Within r²SCAN, the (110) surface of Tm2NiSn6 [Cmmm] (ending in Sn over Ni and, on the other side, ending in Sn over Tm) is found to have an average surface energy of the two slab faces of 0.88 J/m^2 and a mean surface stress (f_xx + f_yy)/2 (tension positive) of 1.4 N/m.

Within r²SCAN, PrCuIn(11-21) surface [P-62m, No. 189] (outermost layer half a plane of CuIn, subsurface 2 Cu and, on the other side, outermost layer half a plane of CuIn, subsurface Pr) is found to have an average surface energy of the two slab faces of 1.10 J/m^2 and a mean surface stress (f_xx + f_yy)/2 (tension positive) of 1.0 N/m.

Within r2SCAN+rVV10, AgCuIn2Se4(101) surface [I-42m, No. 121] (outermost layer Ag, subsurface Se and, on the other side, outermost layer Se, subsurface In) is found to have an average surface energy of the two slab faces of 0.77 J/m^2 and a mean surface stress (f_xx + f_yy)/2 (tension positive) of 0.3 N/m.

Within r2SCAN+rVV10, ordered Mg0.5Hg0.25Zn0.25Se(110) surface [I-42m, No. 121] (outermost layer HgZnSe2, subsurface Se and, on the other side, outermost layer Se, subsurface 2 Mg) is found to have an average surface energy of the two slab faces of 0.52 J/m^2 and a mean surface stress (f_xx + f_yy)/2 (tension positive) of 0.3 N/m.

Within r2SCAN+rVV10, the (111) surface of La3InTe6 [Cmc21] (ending in La over Te and, on the other side, ending in Te over In) is found to have an average surface energy of the two slab faces of 0.57 J/m^2, an onset of empty surface states below the bulk CB edge of 0.33 eV and a mean surface stress (f_xx + f_yy)/2 (tension positive) of 0.3 N/m.

NaBa4Sb3O12(310) surface [Im-3m, No. 229] (outermost layer O (out of 3 O), subsurface O and, on the other side, outermost layer 2 O (out of 3 O), subsurface Ba2Sb2O2) was studied in r²SCAN, where its average surface energy of the two slab faces equals 1.26 J/m^2 and its mean surface stress (f_xx + f_yy)/2 (tension positive) equals 0.6 N/m.

Within r2SCAN+rVV10, CuAuAl2Te4(101) surface [I-4, No. 82] (outermost layer Cu, subsurface Te and, on the other side, outermost layer Te, subsurface Al) is found to have an average surface energy of the two slab faces of 0.42 J/m^2 and a mean surface stress (f_xx + f_yy)/2 (tension positive) of 0.3 N/m.

Within r²SCAN, ordered Hf0.5Zr1.5Ga(001) surface [Fmm2, No. 42] (outermost layer Hf, subsurface 2 Ga and, on the other side, outermost layer 2 Zr, subsurface Zr) is found to have an average surface energy of the two slab faces of 2.04 J/m^2 and a mean surface stress (f_xx + f_yy)/2 (tension positive) of 1.0 N/m.